Simulation summary

Q: What does PBE+U+D3(BJ) give for the (0001) facet of Cu3 In1 O2 (R-3m) (6.5 Å thick film)?
A: The conduction band minimum below the vacuum level is 3.5 eV.